Simulation summary

| compound | space group | method | magnetic polarization (J = μ_0M) from r2SCAN [T] |
|---|---|---|---|
| Fe9Pb2Ge7 | P6/mmm | r²SCAN | 0.00 |
| MnNi6As | Fm-3m | r²SCAN | 0.91 |